DFT results

## α-quartz SiO2(0001) with 9.7 F per nm², surface Si atom (bonded to 2 F and 2 O; 1.3 Å below the surface's top heavy atom; one of 7 alike)
r²SCAN+rVV10 results
minimum bond distance r_min(Si–F): 1.56 Å
longest Si-F bond distance: 1.57 Å
minimum bond distance r_min(Si–O): 1.60 Å
longest Si-O bond distance: 1.61 Å

## HfO2 (amorphous, 6.7 surface OH per nm²), Si atom (bonded to 4 F, and to 2 O of the surface) of intact adsorbed SiF4, coverage 0.84 per nm²
r²SCAN+rVV10 results
remark: one small patch, and a learned potential made the glass
minimum bond distance r_min(Si–F): 1.63 Å
longest Si-F bond distance: 1.80 Å
shortest Si(adsorbate)–O(surface) bond length: 1.80 Å
longest Si–O(surf) bond length: 1.84 Å
height along the surface normal, measured from the adsorbate-free slab's topmost heavy atom: -0.3 Å

## pristine surface of amorphous InGaZnO4, Si atom (bonded to 4 F, and to 2 O of the surface) of intact adsorbed SiF4, coverage 0.86 per nm²
r²SCAN+rVV10 results
remark: one small patch, and a learned potential made the glass
minimum bond distance r_min(Si–F): 1.60 Å
longest Si-F bond distance: 1.74 Å
shortest Si(adsorbate)–O(surface) bond length: 1.76 Å
longest Si–O(surf) bond length: 1.90 Å
height along the surface normal, measured from the adsorbate-free slab's topmost heavy atom: 0.0 Å